r²SCAN+rVV10 run on MoS₆Se₂W₃ in P3m1 finished: mean onsite force constant of the tungsten atoms = 424 N/m, mean onsite force constant of the molybdenum atoms = 405 N/m, mean onsite force constant of the selenium atoms = 221 N/m, mean onsite force constant of the sulfur atoms = 216 N/m